{"compound": "HfSe2", "space_group": "P21/c", "system": "(001) surface, 9.7 Å film", "method": "GGA-PBE", "remark": "doubtful: it includes the strain energy of another functional's geometry", "surface energy [J/m2]": 0.60}
{"compound": "monoclinic NaLi2Sc3N3Cl3(010) surface", "space_group": "Cm", "system": "t_film = 10.0 Å", "method": "PET-MAD-S 1.6+D3(BJ) (machine-learned potential)", "surface energy [J/m2]": 1.43}
{"compound": "chalcopyrite CuGaS2", "space_group": "I-42d", "system": "(110) surface, 9.5 Å film", "method": "GGA-PBE", "surface energy [J/m2]": 0.42}
{"compound": "AlSb", "space_group": "F-43m", "system": "(110) surface, 4.4 Å film", "method": "DFT-LDA", "remark": "doubtful: it includes the strain energy of another functional's geometry", "surface energy [J/m2]": 0.60}
{"compound": "tetragonal LiPN2(110) surface", "space_group": "I-42d", "system": "t_film = 8.1 Å", "method": "PET-OMat-S+D3(BJ) (machine-learned potential)", "surface energy [J/m2]": 2.39}
{"compound": "rhombohedral Li3InGa(11-20) surface", "space_group": "R3m", "system": "t_film = 11.5 Å", "method": "PET-OMat-S (machine-learned potential)", "surface energy [J/m2]": 0.64}
{"compound": "rhombohedral Zr3C2(0001) surface", "space_group": "R-3c", "system": "t_film = 10.7 Å", "method": "SevenNet-l3i5 (machine-learned potential)", "surface energy [J/m2]": 0.73}
{"compound": "Lu2Si3N4O3", "space_group": "P-421m", "system": "(100) surface, 3.8 Å film", "method": "GGA-PBEsol", "remark": "doubtful: it includes the strain energy of another functional's geometry", "surface energy [J/m2]": 1.76}
{"compound": "tetragonal AgCuIn4(100) surface", "space_group": "I422", "system": "t_film = 6.8 Å", "method": "AM05", "remark": "doubtful: it includes the strain energy of another functional's geometry", "surface energy [J/m2]": 0.68}
{"compound": "tetragonal Si3C2Ge(100) surface", "space_group": "I-4m2", "system": "t_film = 8.1 Å", "method": "GGA-PBE", "remark": "doubtful: it includes the strain energy of another functional's geometry", "surface energy [J/m2]": 1.16}
{"compound": "α-strontium(001) surface", "system": "t_film = 9.0 Å", "method": "revPBE", "remark": "doubtful: it includes the strain energy of another functional's geometry", "surface energy [J/m2]": 0.30}
{"compound": "wolframite-type scandium orthotantalate(001) surface", "system": "t_film = 10.3 Å", "method": "MACE-MPA-0 (machine-learned potential)", "surface energy [J/m2]": 1.24}